a collision-limit estimate on r2SCAN-D4//PBE0-D3(BJ) with Lindemann falloff gives the gas-phase reaction Ir(EtCp)(chd) → Ir(chd) + EtCp (chd: 1,3-cyclohexadiene) (remark: not checked against measurements) a log10(k_max / s⁻¹) at 300 °C in 100 Pa N2, with k_max an upper bound on the rate constant of -23.4.